Calculated properties

Q: What does DFT (PBEsol) give for orthorhombic Pb₆SSe₂Te₃ [Pmm2] (remark: doubtful: the cell and its end members may not have kept one structure)?
A: The ΔH_mix relative to Pb₂TeSe (Pmmm) and Pb₂TeS (Pmmm) is 3.255 meV/atom.

Q: What does HSE06 hybrid DFT give for orthorhombic Pb₆S₂SeTe₃ [Pmmm] (remark: doubtful: the cell and its end members may not have kept one structure)?
A: The ΔH_mix relative to Pb₂TeSe (Pmmm) and Pb₂TeS (Pmmm) is 7.374 meV/atom.